- GeSiTaY in Pmc2_1, 1 + 1 superlattice: MACE-MPA-0 (machine-learned potential) Debye temperature from elastic constants 369.8 K
- ordered In0.5Ga0.5P0.5As0.5 in Pmm2, 3 + 3 superlattice: PET-OMAD-S (machine-learned potential) Debye temperature from elastic constants 293.1 K
- Ag2InTe4Y in I-4, 1 + 1 superlattice: PET-OMat-S (machine-learned potential) Debye temperature from elastic constants 122.1 K
- ordered GaAlSe1.5S1.5 in P1, 1 + 1 superlattice: PET-OMat-S (machine-learned potential) Debye temperature from elastic constants 277.4 K
- ordered MgTe0.5Se0.5 in P4/nmm, 2 + 2 superlattice: PBE Debye temperature from elastic constants 314.6 K
- CuAu-ordered InGaSb2 in P-4m2, 1 + 1 superlattice: PET-OMat-S (machine-learned potential) Debye temperature from elastic constants 204.4 K
- Co2PtCu in P2/m: SevenNet-l3i5 (machine-learned potential) Debye temperature from elastic constants 329.2 K
- As2CGeO in Cc: MACE-MPA-0 (machine-learned potential) Debye temperature from elastic constants 238.5 K
- Hf2PtAl in Pmmm: MACE-MPA-0 (machine-learned potential) Debye temperature from elastic constants 246.0 K
- Ti2AlSb in Pmmm: PET-OMat-S (machine-learned potential) Debye temperature from elastic constants 327.3 K